Calculated properties

Mn5Ti4V3 (Amm2), (101)-oriented surface by r2SCAN → surface energy 2.42 J/m²
Al2GeTe (I-42d), (211)-oriented surface by r2SCAN → surface energy 0.74 J/m²
AgCaGe (P-62m), (10-11)-oriented surface by r2SCAN → surface energy 0.94 J/m²
ordered Hf0.125Ti0.875N (Fm-3m), (100)-oriented surface by r2SCAN → surface energy 1.49 J/m²
Ba7N8O16Ta8Zr (Pm), (100)-oriented surface by r2SCAN → surface energy 1.13 J/m²
HfNb3Al2C2 (P63/mmc), (20-21) surface by r2SCAN → surface energy 2.29 J/m²
CaGa2P2 (P63/mmc), (20-21)-oriented surface by r2SCAN (remark: may be polar) → surface energy 0.94 J/m²
Hf3N4Ta (Pm-3m), (100)-oriented surface by r2SCAN → surface energy 1.62 J/m²
ordered Hf0.5Ti1.5Si (Fmm2), (113)-oriented surface by r2SCAN → surface energy 2.27 J/m²
arsenopyrite (AsFeS), (010)-oriented surface, without spin polarization by r2SCAN+rVV10 → surface energy 1.57 J/m²
MoZr5 (C2/m), (101)-oriented surface by r2SCAN → surface energy 1.65 J/m²
Ge3Nb5 (I4/mcm), (111)-oriented surface by r2SCAN → surface energy 2.10 J/m²
SbTe2Tl (R-3m), (21-34)-oriented surface by r2SCAN+rVV10 → surface energy 0.36 J/m²
Sb3SnTi12 (Pmmm), (110)-oriented surface by r2SCAN → surface energy 1.68 J/m²
NiO6Sr2Te (P-1), (011)-oriented surface by r2SCAN → surface energy 1.11 J/m²
Ge4W3 (I4/mmm), (001)-oriented surface by r2SCAN → surface energy 1.59 J/m²
Mn5Co3 (Cmmm), (010) surface by r2SCAN → surface energy 2.21 J/m²
BiInLi2 (Fm-3m), (111)-oriented surface by r2SCAN+rVV10 → surface energy 0.56 J/m²
ordered GaSe0.5S2.5 (P1), (001)-oriented surface by r2SCAN+rVV10 (remark: may be polar) → surface energy 0.26 J/m²
AlHgI4 (P-1), (01-1)-oriented surface by r2SCAN+rVV10 → surface energy 0.18 J/m²
O56Se7Te16W (Cm), (22-1)-oriented surface by r2SCAN+rVV10 → surface energy 0.46 J/m²
BaO2Zn (Cmcm), (131)-oriented surface by r2SCAN → surface energy 0.79 J/m²
STa2 (Pbcm), (100)-oriented surface by LDA → surface energy 1.29 J/m²
AsCaI (P21/m), (001)-oriented surface by r2SCAN → surface energy 0.03 J/m²
inverse spinel Fe2MgO4 (Imma), (110)-oriented surface by r2SCAN+U+rVV10 → surface energy 1.66 J/m²
O8SnTiZr2 (P2), (111)-oriented surface by r2SCAN → surface energy 1.37 J/m²
CuLaSi (P63/mmc), (10-12)-oriented surface by PBEsol → surface energy 1.13 J/m²
CuInS4Sn (Imma), (001)-oriented surface by r2SCAN+rVV10 → surface energy 0.56 J/m²
SrSnS3 (Pnma), (101) surface by r2SCAN+rVV10 → surface energy 0.62 J/m²
NiScZn (Cmcm), (130)-oriented surface, without spin polarization by r2SCAN → surface energy 1.49 J/m²
CNTa4 (C2/m), (40-1)-oriented surface by r2SCAN → surface energy 2.96 J/m²
AlRh2Sc6 (Immm), (010)-oriented surface by r2SCAN → surface energy 1.31 J/m²